Simulation summary

| Formula | Symmetry | System | Theory | Remark | Result |
|---|---|---|---|---|---|
| B1 zinc(II) oxide | - | V_{Zn}^{0}, 32 atoms/cell | AM05 | - | total magnetization of the cell 1.999 μ_B; max. atomic spin moment m_s 0.144 μ_B |
| GeBi2Te4 | - | neutral Ge vacancy in a sheet, under +1% of biaxial strain in its plane, 28-atom cell | GGA-PBE | doubtful | total magnetization of the cell 0.000 μ_B |
| BiSbTe3 | - | Si_{Sb} in a sheet, 25% Si-doped, at an in-plane biaxial strain of +0.8% | DFT-LDA | doubtful: the moment doesn't fit the electron count, so bands are partly filled on this k-mesh | total magnetization of the cell 0.767 μ_B; max. atomic spin moment m_s 0.118 μ_B |
| tetragonal SnF4 (tin tetrafluoride) | No. 139 | Ga_{Sn}, site fraction 1/5 | PBE+D3(BJ) | - | total magnetization of the cell 1 μ_B; max. atomic spin moment m_s 0.223 μ_B |
| Sb4S3Te3 | - | I_{Te} (site 1 of 3) in a sheet, site fraction 1/6 | RPBE | doubtful | total magnetization of the cell 0.308 μ_B; max. atomic spin moment m_s 0.041 μ_B |
| trigonal Si3CGe2 | No. 156 | Sb_{Si} (site 5 of 6), with 5.56% antimony | r²SCAN | doubtful | total magnetization of the cell 0.396 μ_B; max. atomic spin moment m_s 0.080 μ_B |
| MgGa2GeN4 | Pmm2 | neutral Mg-on-Ge antisite, 32-atom cell | GGA-PBEsol | doubtful | total magnetization of the cell 0.447 μ_B; max. atomic spin moment m_s 0.141 μ_B |
| WSSe | - | Bi_{Se} in a sheet, with 25% bismuth | r²SCAN | - | total magnetization of the cell 1 μ_B; max. atomic spin moment m_s 0.152 μ_B |
| trigonal Mo2SSe3 | No. 156 | In_{Mo} (next to 6 Se), 12.5% In-doped, under -0.75% (0001) epitaxial strain | vdW-DF-C09 | doubtful | total magnetization of the cell 0.370 μ_B; max. atomic spin moment m_s 0.078 μ_B |
| Li2TaNbO6 | R3 | Hg substituting for Li (site 1 of 2), 1 in 8 | GGA-PBEsol | doubtful | total magnetization of the cell 0.325 μ_B; max. atomic spin moment m_s 0.074 μ_B |
| orthorhombic Li2GaAlO4 | No. 20 | Sn_{Ga}, site fraction 1/4 | GGA-PBEsol | - | total magnetization of the cell 0.926 μ_B; max. atomic spin moment m_s 0.166 μ_B |
| In4GaAs5 | Cm | neutral In vacancy (site 2 of 4), 30-atom cell | GGA-PBE | doubtful: the moment doesn't fit the electron count, so bands are partly filled on this k-mesh | total magnetization of the cell 0.686 μ_B; max. atomic spin moment m_s 0.115 μ_B |
| B20 CoSi | P213 | Al substituting for Si, 6.25% Al | GGA-PBEsol | doubtful | total magnetization of the cell 0.244 μ_B; max. atomic spin moment m_s 0.021 μ_B |
| trigonal HfZrSe4 | No. 164 | Cu_{i}^{0}, 24 atoms/cell | PBE+D3(BJ) | doubtful | total magnetization of the cell 0.013 μ_B; max. atomic spin moment m_s 0.002 μ_B |
| hexagonal Ge3Si3N8 | No. 174 | Sb_{Ge}, with 16.7% antimony | HSE | doubtful | total magnetization of the cell 0.000 μ_B; max. atomic spin moment m_s 0.000 μ_B |
| beta-GaAlO3 | C2/m | N substituting for O (next to 3 Al and 1 Ga), 8.33% N | PBEsol+D3(BJ) | - | total magnetization of the cell 1 μ_B; max. atomic spin moment m_s 0.555 μ_B |
| InAl3O6 | R3 | neutral Al vacancy (site 1 of 3), 40-atom cell | GGA-PBE | - | total magnetization of the cell 3 μ_B; max. atomic spin moment m_s 0.308 μ_B |
| rhombohedral ScGaAl2O6 | No. 146 | V_{Al}^{0} (site 1 of 2), 40 atoms/cell | r²SCAN | - | total magnetization of the cell 3 μ_B; max. atomic spin moment m_s 0.507 μ_B |
| rhombohedral YSc3AlN5 | No. 160 | N_{i}^{0}, 30 atoms/cell | GGA-PBE | doubtful: the moment doesn't fit the electron count, so bands are partly filled on this k-mesh | total magnetization of the cell 0.680 μ_B; max. atomic spin moment m_s 0.193 μ_B |
| triclinic CaFeP2O7 | No. 2 | O_{i}^{0}, 44 atoms/cell | r²SCAN | - | total magnetization of the cell 18 μ_B; max. atomic spin moment m_s 3.723 μ_B |
| monoclinic InGa3AlAs5 | No. 8 | V_{Ga}^{0} (site 3 of 3), 30 atoms/cell | PBEsol+D3(BJ) | doubtful: the moment doesn't fit the electron count, so bands are partly filled on this k-mesh | total magnetization of the cell 0.848 μ_B; max. atomic spin moment m_s 0.087 μ_B |
| tetragonal Cs2NiO2 | No. 139 | Li_{Ni}, site fraction 1/5 | DFT-LDA | - | total magnetization of the cell 7 μ_B; max. atomic spin moment m_s 1.089 μ_B |
| trigonal MgCdS2 | No. 156 | V_{Mg}^{0}, 36 atoms/cell | GGA-PBEsol | doubtful: the moment doesn't fit the electron count, so bands are partly filled on this k-mesh | total magnetization of the cell 1.855 μ_B; max. atomic spin moment m_s 0.207 μ_B |
| β-silicon nitride | - | Ge_{N} (site 1 of 2), site fraction 1/16 | mBJ | doubtful | total magnetization of the cell 0.500 μ_B; max. atomic spin moment m_s 0.204 μ_B |
| trigonal In3Ga3As5Sb | No. 156 | V_{Ga}^{0} (site 2 of 3), 36 atoms/cell | PBEsol+D3(BJ) | doubtful: the moment doesn't fit the electron count, so bands are partly filled on this k-mesh | total magnetization of the cell 0.666 μ_B; max. atomic spin moment m_s 0.038 μ_B |
| trigonal Ga5AlP6 | No. 156 | V_{Ga}^{0} (site 1 of 5), 48 atoms/cell | rSCAN | doubtful: the moment doesn't fit the electron count, so bands are partly filled on this k-mesh | total magnetization of the cell 1.179 μ_B; max. atomic spin moment m_s 0.235 μ_B |
| orthorhombic CuInPI | No. 24 | Ni_{Cu}, site fraction 1/8 | GGA-PBE | doubtful | total magnetization of the cell 0.260 μ_B; max. atomic spin moment m_s 0.127 μ_B |
| tetragonal AlBN2 | No. 115 | Pb_{Al}, site fraction 1/8 | GGA-PBE | - | total magnetization of the cell 0.999 μ_B; max. atomic spin moment m_s 0.141 μ_B |
| trigonal C5Si | No. 156 | C_{i}^{0}, biaxial ε_∥ = +0.75% in (0001) ({111} in cubic indices), 54 atoms/cell | GGA-PBEsol | doubtful | total magnetization of the cell 0.324 μ_B; max. atomic spin moment m_s 0.108 μ_B |
| tetragonal HfZrO4 (HZO) | No. 113 | V_{Hf}^{0}, 24 atoms/cell | DFT-LDA | - | total magnetization of the cell 4 μ_B; max. atomic spin moment m_s 0.871 μ_B |
| CuPt-ordered Ga2PAs | R3m | neutral Ga vacancy (next to 3 As and 1 P), 28-atom cell | GGA-PBE | doubtful: the moment doesn't fit the electron count, so bands are partly filled on this k-mesh | total magnetization of the cell 0.641 μ_B; max. atomic spin moment m_s 0.107 μ_B |
| monoclinic SiGe5N8 | No. 6 | Sb_{Ge} (site 5 of 5), site fraction 1/10 | revPBE | doubtful | total magnetization of the cell 0.333 μ_B; max. atomic spin moment m_s 0.062 μ_B |